ZrGa2 (Cmmm), Zn substituting for Ga (site 2 of 3), 6.25% Zn
functional: GGA-PBE
DOS within ~0.4 eV of EF: 0.388 states/eV per atom

LiCd (R-3m), In dopant on a Cd site (InCd), 25% In doping
functional: RPBE
DOS within ~0.4 eV of EF: 0.371 states/eV per atom

IrPtAl2 (P4/mmm), neutral Al-on-Pt antisite (AlPt), supercell of 32 atoms
functional: LDA
DOS within ~0.4 eV of EF: 0.283 states/eV per atom

SrNi2As2 (I4/mmm), +1.2% biaxial strain in the (001) plane, indexed on the ordered cell
functional: WC
DOS within ~0.4 eV of EF: 0.639 states/eV per atom

Mg2Pb (magnesium plumbide) (P-3m1), neutral Mg-on-Pb antisite (MgPb), supercell of 27 atoms
functional: r²SCAN
DOS within ~0.4 eV of EF: 0.390 states/eV per atom

rocksalt zirconium nitride, neutral missing N atom (VN), supercell of 32 atoms
functional: GGA-PBEsol
DOS within ~0.4 eV of EF: 0.348 states/eV per atom

Ge3Si2C (P3m1), Al dopant on a Si site (AlSi) (next to 4 Ge), 1 of 8 replaced
functional: GGA-PBEsol
DOS within ~0.4 eV of EF: 0.185 states/eV per atom

ordered W0.5Mo0.5N (P3m1)
functional: GGA-PBEsol
remark: doubtful: the average over energy may be far from the value at the Fermi level itself, and can even change the other way
DOS within ~0.4 eV of EF: 0.671 states/eV per atom

Ta2NbN3 (Pmc21), neutral H interstitial (H_i), supercell of 24 atoms
functional: GGA-PBE
DOS within ~0.4 eV of EF: 0.173 states/eV per atom

ordered Sn0.125Ge0.625Si0.25 (P3m1)
functional: r²SCAN
DOS within ~0.4 eV of EF: 0.066 states/eV per atom

HfNiSi4 (C2/m)
functional: GGA-PBEsol
DOS within ~0.4 eV of EF: 0.316 states/eV per atom

Ni6Al5In4 (R3)
functional: GGA-PBEsol
DOS within ~0.4 eV of EF: 0.316 states/eV per atom

CoFe2O4 (cobalt ferrite) (Fd-3m)
functional: GGA-PBE
remark: doubtful
DOS within ~0.4 eV of EF: 0.750 states/eV per atom
spin polarisation in the vicinity of the Fermi level: -94.76 %

Ti4CN3 (R-3m), O substituting for C, 1 in 4
functional: GGA-PBEsol
DOS within ~0.4 eV of EF: 0.381 states/eV per atom

NbWSe2Te2 (P3m1), neutral Se-on-Te antisite (next to 3 W), 24-atom cell
functional: GGA-PBE
DOS within ~0.4 eV of EF: 0.448 states/eV per atom

InMo3 (Fm-3m)
functional: GGA-PBE
DOS within ~0.4 eV of EF: 0.975 states/eV per atom
G_Hill: 41.86 GPa
Hill-averaged Young's modulus: 117.5 GPa
highest phonon frequency at q = 0 for the cell used in the calculation: 211.1 cm-1
polarization-averaged intraband plasma energy: 4.557 eV
directionally averaged resistivity–mean free path product: 10.65 10⁻¹⁶ Ω m²

AlB2-type niobium diboride (P6/mmm), neutral missing Nb atom (VNb), supercell of 24 atoms
functional: GGA-PBEsol
DOS within ~0.4 eV of EF: 0.243 states/eV per atom

Ni3Sn2Sb2 (C2/m), -1% biaxial strain in the (001) plane, indexed on the ordered cell
functional: RPBE
DOS within ~0.4 eV of EF: 0.452 states/eV per atom

SnSi4C3Ge2 (P3m1), Ga dopant on a Si site (GaSi) (site 4 of 4), 25% Ga doping
functional: WC
DOS within ~0.4 eV of EF: 0.140 states/eV per atom

Fe3Co2Pt (P2/m), Ni dopant on a Co site (NiCo) (14-fold site), 25% Ni doping
functional: r²SCAN
DOS within ~0.4 eV of EF: 0.598 states/eV per atom
spin polarisation in the vicinity of the Fermi level: -57.09 %
total magnetic moment per cell: 24.46 μB
highest spin magnetic moment among all atomic sites: 3.082 μB

YB2C2 (P4/mbm), La dopant on an Y site (LaY), 1 of 8 replaced
functional: LDA+SOC
DOS within ~0.4 eV of EF: 0.171 states/eV per atom

Nb2CS2, P dopant on a S site (PS) in a sheet, 12.5% P doping
functional: r²SCAN
DOS within ~0.4 eV of EF: 0.278 states/eV per atom

PbNbO3 (Pm-3m)
functional: LDA
DOS within ~0.4 eV of EF: 0.393 states/eV per atom

CoSn2 (cobalt distannide) (I4/mcm), neutral Sn interstitial (Sn_i), supercell of 24 atoms
functional: GGA-PBEsol
DOS within ~0.4 eV of EF: 0.513 states/eV per atom

HfSn3Te6S2, free-standing 2D crystal
functional: r²SCAN
DOS within ~0.4 eV of EF: 0.267 states/eV per atom

BaTaO3 (Pm-3m), Nb substituting for Ta, 12.5% Nb
functional: GGA-PBEsol
remark: doubtful
DOS within ~0.4 eV of EF: 0.249 states/eV per atom

Ti2GaAs3 (P-6m2)
functional: GGA-PBEsol
DOS within ~0.4 eV of EF: 0.513 states/eV per atom

Ge2Si4C (Cm)
functional: r²SCAN
DOS within ~0.4 eV of EF: 0.045 states/eV per atom

Ti8CN3 (Cmmm)
functional: GGA-PBEsol
DOS within ~0.4 eV of EF: 0.532 states/eV per atom

NbWS3Se (P3m1), P substituting for S (site 2 of 3), 1 in 12
functional: PBE+D3(BJ)
remark: doubtful
DOS within ~0.4 eV of EF: 0.475 states/eV per atom

MoRuAl4 (Cmmm), Zn substituting for Al (next to 9 Al, 2 Mo and 3 Ru), 1 in 24
functional: RPBE
DOS within ~0.4 eV of EF: 0.829 states/eV per atom

ordered Ta0.6Nb0.4C (C2/m), neutral missing C atom (VC) (site 1 of 3), supercell of 30 atoms
functional: GGA-PBE
DOS within ~0.4 eV of EF: 0.342 states/eV per atom